Computed values

| crystal | space group | theory | result |
|---|---|---|---|
| GaCl2 | Pnna | PBEsol | average electron effective mass 0.93 m₀ |
| AuInSe$_2$ | P3m1 | MACE-MPA-0 (machine-learned potential) | bulk modulus K 29 GPa |